DFT results

Calculations on an O atom (bonded to 1 In and 2 Ga at 1.83 to 2.21 Å) in amorphous In-Ga-Zn-O (In:Ga:Zn = 1:4:1) (defect-free, melt-quenched sample 4) with LAK on r2SCAN geometries (remark: such values missed their lab check; a learned potential made the glass) yield a C_Q(¹⁷O) of 5.11 MHz.

With LAK on r2SCAN geometries, we obtain for an O atom (bonded to 3 In and 1 Ga at 2.06 to 2.26 Å) in indium gallium oxide (amorphous, 2 In per 1 Ga) (defect-free, melt-quenched sample 5) (remark: such values missed their lab check; a learned potential made the glass) a C_Q(¹⁷O) of -1.55 MHz.

Calculations on an O atom (bonded to 3 In and 1 Zn; 2.77 Å from the defect) at interstitial H (charge -1; as H on metal; nearest metals Zn at 1.8 Å, In at 1.9 Å, In at 2.9 Å, In at 3.3 Å and In at 3.4 Å) in amorphous In-Ga-Zn-O (In:Ga:Zn = 10:1:1) with HSE06 on r2SCAN geometries (remark: such values missed their lab check; a learned potential made the glass; the structure isn't a minimum in HSE06; usually not the lowest form at this charge; the sign means little, as η is near 1) yield a C_Q(¹⁷O) of 2.08 MHz.

With LAK on r2SCAN geometries, we obtain for an O atom (of a hydroxyl; neighbours In at 2.23 Å (which has 6 O), In at 2.27 Å (6 O), In at 2.27 Å (6 O); H at 0.972 Å; 0.97 Å from the defect) at interstitial H (charge -1; as a hydroxyl; nearest metals In at 2.6 Å, In at 2.6 Å, Ga at 2.7 Å, In at 2.7 Å and Ga at 3.0 Å) in amorphous In-Ga-Zn-O (In:Ga:Zn = 3:2:1) (remark: such values missed their lab check; a learned potential made the glass; it may ionize in a larger cell; metals trap two of the electrons, and in HSE06 such forms are almost never as stable as charge +1) a C_Q(¹⁷O) of -5.50 MHz and a ηQ of 0.25.

Calculations on an O atom (bonded to 1 In and 3 Zn; 3.10 Å from the defect) at an O vacancy holding two H (charge +2; as one H on metal and a hydroxyl; the missing O was bonded to 2 In and 1 Zn; nearest metals Zn at 1.9 Å, In at 2.0 Å, In at 2.0 Å, In at 3.2 Å and Zn at 3.9 Å) in indium zinc oxide (amorphous, 1 In per 2 Zn) with LAK on r2SCAN geometries (remark: such values missed their lab check; a learned potential made the glass) yield a C_Q(¹⁷O) of 2.45 MHz.

Calculations on an O atom (bonded to 1 Ga and 3 Zn; 2.44 Å from the defect) at an O vacancy holding two H (charge +2; as one H on metal and a hydroxyl; the missing O was bonded to 2 Ga and 1 Zn; nearest metals Ga at 1.7 Å, Zn at 2.0 Å, Ga at 2.5 Å, Zn at 2.9 Å and Ga at 3.1 Å) in gallium zinc oxide (amorphous, 2 Ga per 1 Zn) with HSE06 on r2SCAN geometries (remark: such values missed their lab check; a learned potential made the glass; includes a lasting rearrangement of the glass) yield a C_Q(¹⁷O) of 3.53 MHz.

Calculations on an O atom (bonded to 2 In, 1 Ga and 1 Zn; 4.00 Å from the defect) at interstitial H (charge -1; as H on metal; nearest metals In at 1.9 Å, In at 2.0 Å, Zn at 2.7 Å, Ga at 2.9 Å and In at 3.4 Å) in amorphous In-Ga-Zn-O (In:Ga:Zn = 3:1:1) with LAK on r2SCAN geometries (remark: such values missed their lab check; a learned potential made the glass; usually not the lowest form at this charge) yield a C_Q(¹⁷O) of 2.50 MHz.

Calculations on an O atom (bonded to 1 Ga and 2 Zn; to 2 Ga and 1 Zn without the defect; 3.01 Å from the defect) at interstitial H (charge -1; as a hydroxyl; nearest metals Zn at 2.4 Å, Zn at 2.4 Å, Zn at 2.5 Å, Zn at 2.6 Å and Ga at 2.7 Å) in gallium zinc oxide (amorphous, 1 Ga per 1 Zn) with r2SCAN (remark: such values missed their lab check; a learned potential made the glass; metals trap two of the electrons; includes a lasting rearrangement of the glass) yield a C_Q(¹⁷O) of -3.06 MHz and a ηQ of 0.55.

Calculations on an O atom (bonded to 1 In and 2 Ga at 1.83 to 2.11 Å) (the higher in coupling of 2 such) in indium gallium oxide (amorphous, 1 In per 2 Ga) (defect-free, melt-quenched sample 7) with r2SCAN with semicore states (remark: such values missed their lab check; a learned potential made the glass) yield a C_Q(¹⁷O) of 5.52 MHz.

Calculations on an O atom (bonded to 3 Ga; 3.45 Å from the defect) at interstitial H (charge -1; as H on metal; nearest metals Ga at 1.5 Å, Ga at 2.7 Å, Ga at 2.8 Å, Ga at 2.9 Å and Ga at 3.1 Å) in indium gallium oxide (amorphous, 1 In per 5 Ga) with LAK on r2SCAN geometries (remark: such values missed their lab check; a learned potential made the glass; usually not the lowest form at this charge) yield a C_Q(¹⁷O) of 4.58 MHz.

With HSE06 on r2SCAN geometries, we obtain for an O atom (bonded to 1 Ga and 3 Zn; 2.93 Å from the defect) at an O vacancy (charge +2; the missing O was bonded to 1 In, 1 Ga and 2 Zn; nearest metals Zn at 1.9 Å, Zn at 2.2 Å, Ga at 2.4 Å, In at 2.6 Å and Zn at 3.1 Å) in amorphous In-Ga-Zn-O (In:Ga:Zn = 5:1:6) (remark: such values missed their lab check; a learned potential made the glass) a C_Q(¹⁷O) of -3.28 MHz.

Calculations on an O atom (bonded to 3 Ga at 1.81 to 2.23 Å) in gallium zinc oxide (amorphous, 5 Ga per 1 Zn) (defect-free, melt-quenched sample 6) with LAK on r2SCAN geometries (remark: such values missed their lab check; a learned potential made the glass) yield a C_Q(¹⁷O) of 5.04 MHz.